Simulation summary

Compound  Space group  System  Theory  Result
AcPdSbH  P3m1  121Sb Mössbauer spectrum  DFT (r2SCAN)  Sb Mössbauer shift δ (w.r.t. InSb) 1.55 mm/s; Sb quadrupole interaction eQV_zz 4.21 mm/s; main component V<sub>zz</sub> of the EFG tensor at Sb -9.59 ×10²¹ V/m²; antimony electric field gradient (EFG) asymmetry parameter 0.00
MgSbS<sub>2</sub>Cl  C2/m  recoil-free γ-ray resonance absorption by antimony-121  r²SCAN+rVV10  Sb Mössbauer shift δ (w.r.t. InSb) -6.40 mm/s; Sb quadrupole interaction eQV_zz 9.64 mm/s; main component V<sub>zz</sub> of the EFG tensor at Sb -22.0 ×10²¹ V/m²; antimony electric field gradient (EFG) asymmetry parameter 0.09
Cd<sub>2</sub>Sb<sub>2</sub>O<sub>7</sub>  Fd-3m  recoil-free γ-ray resonance absorption by antimony-121  DFT (r2SCAN)  Sb Mössbauer shift δ (w.r.t. InSb) 8.87 mm/s; Sb quadrupole interaction eQV_zz 0.54 mm/s; main component V<sub>zz</sub> of the EFG tensor at Sb -1.23 ×10²¹ V/m²; antimony electric field gradient (EFG) asymmetry parameter 0.00
BiSbCl<sub>6</sub>  P1  recoil-free γ-ray resonance absorption by antimony-121  r²SCAN+rVV10  Sb Mössbauer shift δ (w.r.t. InSb) -7.08 mm/s; Sb quadrupole interaction eQV_zz 9.37 mm/s; main component V<sub>zz</sub> of the EFG tensor at Sb -21.4 ×10²¹ V/m²; antimony electric field gradient (EFG) asymmetry parameter 0.35
Sr<sub>2</sub>MnSbO<sub>6</sub>  I4/m  recoil-free γ-ray resonance absorption by antimony-121  DFT (r2SCAN)  Sb Mössbauer shift δ (w.r.t. InSb) 8.01 mm/s; Sb quadrupole interaction eQV_zz 4.40 mm/s; main component V<sub>zz</sub> of the EFG tensor at Sb -10.0 ×10²¹ V/m²; antimony electric field gradient (EFG) asymmetry parameter 0.00
AuSbAs<sub>2</sub>  R3m  recoil-free γ-ray resonance absorption by antimony-121  DFT (r2SCAN)  Sb Mössbauer shift δ (w.r.t. InSb) -2.25 mm/s; Sb quadrupole interaction eQV_zz 1.37 mm/s; main component V<sub>zz</sub> of the EFG tensor at Sb -3.12 ×10²¹ V/m²; antimony electric field gradient (EFG) asymmetry parameter 0.00
Rh<sub>6</sub>SnSb  Fm-3m  recoil-free γ-ray resonance absorption by antimony-121  DFT (r2SCAN)  Sb Mössbauer shift δ (w.r.t. InSb) 1.75 mm/s; Sb quadrupole interaction eQV_zz 0.00 mm/s
Ti<sub>5</sub>FeSb<sub>3</sub>  P6<sub>3</sub>/mcm  recoil-free γ-ray resonance absorption by antimony-121  DFT (r2SCAN)  Sb Mössbauer shift δ (w.r.t. InSb) 1.95 mm/s; Sb quadrupole interaction eQV_zz 3.29 mm/s; main component V<sub>zz</sub> of the EFG tensor at Sb -7.51 ×10²¹ V/m²; antimony electric field gradient (EFG) asymmetry parameter 0.44